* alpha-cristobalite SiO2 (101) surface carrying 4.9 × 10¹⁴ single silanols/cm², band of the Mo-O stretch of O bonded to Mo (one mode per cell) at the reacting site after the step O-MoOCl3* + NH3 → O-MoOCl2(NH2)* + HCl (earlier: MoOCl4 binds at O-H and loses Cl as HCl), 1.6 nm² cell: r2SCAN+rVV10 (remark: not checked against measurements; the product may have lower forms) IR intensity per cell with the field normal to the surface 0.3 km/mol